DFT results

RbGeO6I (space group P312) | DFT-r2SCAN | formation enthalpy: -1.18 eV atom⁻¹
gamma′-Co3Nb | MACE-MPA-0 (machine-learned potential) (remark: without LO-TO splitting) | highest-frequency Γ mode without LO–TO splitting: 242 1/cm